Computed values

the gas-phase reaction MgCl(OSiMe3) → MgCl + OSiMe3 / ωB97M-V//PBE0-D3(BJ) (remark: not checked against measurements) / bond dissociation enthalpy at 298 K: 479.4 kJ/mol / Gibbs energy of reaction at 298 K and 1 bar: 431 kJ/mol / Gibbs energy of reaction at 500 K and 1 bar: 396 kJ/mol / Gibbs energy of reaction at 700 K and 1 bar: 361 kJ/mol
the gas-phase reaction TaF4(hmds) → TaF4 + hmds, hmds: bis(trimethylsilyl)amido / ωB97M(2)//PBE0-D3(BJ) (remark: not checked against measurements) / bond dissociation enthalpy at 298 K: 453.0 kJ/mol
gas-phase reaction Ta(NtBu)(OtBu)3 → Ta(NtBu)(OtBu)2 + OtBu / ωB97M-V//PBE0-D3(BJ) (remark: not checked against measurements) / bond dissociation enthalpy at 298 K: 487.6 kJ/mol / Gibbs energy of reaction at 298 K and 1 bar: 419 kJ/mol / Gibbs energy of reaction at 500 K and 1 bar: 371 kJ/mol / Gibbs energy of reaction at 700 K and 1 bar: 322 kJ/mol
the gas-phase reaction Si(NMe2)4 → Si(NMe2)3 + NMe2 / ωB97M(2)//PBE0-D3(BJ) (remark: not checked against measurements) / bond dissociation enthalpy at 298 K: 420.9 kJ/mol
the gas-phase reaction MgPh2 → MgPh + Ph / ωB97M-V//PBE0-D3(BJ) (remark: not checked against measurements) / bond dissociation enthalpy at 298 K: 310.5 kJ/mol / Gibbs energy of reaction at 298 K and 1 bar: 260 kJ/mol / Gibbs energy of reaction at 500 K and 1 bar: 223 kJ/mol / Gibbs energy of reaction at 700 K and 1 bar: 187 kJ/mol
gas-phase reaction PdF2 → PdF + F / PBE0-D3(BJ) (remark: not checked against measurements; spin-orbit coupling is treated only roughly; a ground state's spin is unsure) / bond dissociation enthalpy at 298 K: 294.4 kJ/mol / reaction entropy at 298 K and 1 bar: 131 J/(mol K)
gas-phase reaction Ba(OiPr)2 → Ba(OiPr) + OiPr / PBE0-D3(BJ) (remark: not checked against measurements) / bond dissociation enthalpy at 298 K: 372.9 kJ/mol / reaction entropy at 298 K and 1 bar: 156 J/(mol K)
gas-phase reaction B(iBu)3 → B(iBu)2 + iBu / r2SCAN-D4//PBE0-D3(BJ) (remark: not checked against measurements) / bond dissociation enthalpy at 298 K: 378.7 kJ/mol
the gas-phase reaction Cr(hfac)3 → Cr(hfac)2 + hfac, hfac: hexafluoroacetylacetonato / r2SCAN-D4//PBE0-D3(BJ) (remark: not checked against measurements) / bond dissociation enthalpy at 298 K: 365.3 kJ/mol
gas-phase reaction YCp3(SMe2) → YCp3 + Me2S / PBE0-D3(BJ) (remark: not checked against measurements) / bond dissociation enthalpy at 298 K: 64.1 kJ/mol / reaction entropy at 298 K and 1 bar: 160 J/(mol K)
gas-phase reaction Ni(mmp)2 → Ni(mmp) + mmp, mmp: 1-methoxy-2-methyl-2-propoxo / r2SCAN-D4//PBE0-D3(BJ) (remark: not checked against measurements) / bond dissociation enthalpy at 298 K: 417.2 kJ/mol
gas-phase reaction Ge2H6 → GeH2(GeH3) + H / PBE0-D3(BJ) / bond dissociation enthalpy at 298 K: 331.5 kJ/mol / reaction entropy at 298 K and 1 bar: 133 J/(mol K)
the gas-phase reaction HfF4 → HfF3 + F / CCSD(T)//PBE0-D3(BJ) (remark: not checked against measurements) / bond dissociation enthalpy at 298 K: 674.3 kJ/mol
gas-phase reaction GeH2(thf) → GeH2 + THF, thf: tetrahydrofuran / r2SCAN-D4//PBE0-D3(BJ) (remark: not checked against measurements) / bond dissociation enthalpy at 298 K: 82.6 kJ/mol
gas-phase reaction SiH3(vinyl) → SiH3 + vinyl / r2SCAN-D4//PBE0-D3(BJ) (remark: not checked against measurements) / bond dissociation enthalpy at 298 K: 369.3 kJ/mol
gas-phase reaction LiI → Li + I / ωB97M(2)//PBE0-D3(BJ) (remark: not checked against measurements) / bond dissociation enthalpy at 298 K: 337.5 kJ/mol
the gas-phase reaction TaO(NEt2)3 → TaO(NEt2)2 + NEt2 / r2SCAN-D4//PBE0-D3(BJ) (remark: not checked against measurements) / bond dissociation enthalpy at 298 K: 355.6 kJ/mol
the gas-phase reaction GeH3(SiMe3) → GeH3 + SiMe3 / r2SCAN-D4//PBE0-D3(BJ) / bond dissociation enthalpy at 298 K: 295.9 kJ/mol
gas-phase reaction Ti(NMe2)2(OiPr)2 → Ti(NMe2)2(OiPr) + OiPr / ωB97M(2)//PBE0-D3(BJ) (remark: not checked against measurements) / bond dissociation enthalpy at 298 K: 441.7 kJ/mol
gas-phase reaction Nb(NtBu)F3 → Nb(NtBu)F2 + F / CCSD(T)//PBE0-D3(BJ) (remark: not checked against measurements) / bond dissociation enthalpy at 298 K: 593.5 kJ/mol
the gas-phase reaction Pt(Me-amd)2 → Pt(Me-amd) + Me-amd, Me-amd: N,N'-dimethylacetamidinato / PBE0-D3(BJ) (remark: not checked against measurements) / bond dissociation enthalpy at 298 K: 454.0 kJ/mol / reaction entropy at 298 K and 1 bar: 221 J/(mol K)
gas-phase reaction Hf(OH)2 → Hf(OH) + OH / r2SCAN-D4//PBE0-D3(BJ) (remark: not checked against measurements; spin-orbit coupling is treated only roughly) / bond dissociation enthalpy at 298 K: 548.5 kJ/mol
gas-phase reaction WF5(OEt) → WF5 + OEt / r2SCAN-D4//PBE0-D3(BJ) (remark: not checked against measurements) / bond dissociation enthalpy at 298 K: 395.2 kJ/mol
gas-phase reaction Pt(dmae)2 → Pt(dmae) + dmae, dmae: 2-dimethylaminoethoxo / r2SCAN-D4//PBE0-D3(BJ) (remark: not checked against measurements) / bond dissociation enthalpy at 298 K: 484.9 kJ/mol
gas-phase reaction Mo(OH)4 → Mo(OH)3 + OH / PBE0-D3(BJ) (remark: not checked against measurements) / bond dissociation enthalpy at 298 K: 342.7 kJ/mol / reaction entropy at 298 K and 1 bar: 142 J/(mol K)
gas-phase reaction Sc(tfac)3 → Sc(tfac)2 + tfac, tfac: trifluoroacetylacetonato / PBE0-D3(BJ) (remark: not checked against measurements; the functionals disagree widely) / bond dissociation enthalpy at 298 K: 428.0 kJ/mol / reaction entropy at 298 K and 1 bar: 204 J/(mol K)
gas-phase reaction PdCl2(tmeda) → PdCl(tmeda) + Cl, tmeda: tetramethylethylenediamine / r2SCAN-D4//PBE0-D3(BJ) (remark: not checked against measurements) / bond dissociation enthalpy at 298 K: 348.3 kJ/mol
gas-phase reaction YCl3(C2H4) → YCl3 + C2H4 / ωB97M-V//PBE0-D3(BJ) (remark: not checked against measurements) / bond dissociation enthalpy at 298 K: 76.3 kJ/mol / Gibbs energy of reaction at 298 K and 1 bar: 40 kJ/mol / Gibbs energy of reaction at 500 K and 1 bar: 13 kJ/mol / Gibbs energy of reaction at 700 K and 1 bar: -14 kJ/mol
gas-phase reaction WOCl4(NCMe) → WOCl4 + MeCN, NCMe: acetonitrile / PBE0-D3(BJ) (remark: this method missed its lab check) / bond dissociation enthalpy at 298 K: 60.1 kJ/mol / reaction entropy at 298 K and 1 bar: 128 J/(mol K)
the gas-phase reaction Rh(EtCp)(CO)2 → Rh(CO)2 + EtCp / PBE0-D3(BJ) (remark: not checked against measurements) / bond dissociation enthalpy at 298 K: 357.5 kJ/mol / reaction entropy at 298 K and 1 bar: 207 J/(mol K)
gas-phase reaction In(tBu)Cl2 → InCl2 + tBu / r2SCAN-D4//PBE0-D3(BJ) (remark: not checked against measurements) / bond dissociation enthalpy at 298 K: 188.8 kJ/mol
gas-phase reaction SnMe3(NH2) → SnMe2(NH2) + Me / ωB97M(2)//PBE0-D3(BJ) / bond dissociation enthalpy at 298 K: 287.6 kJ/mol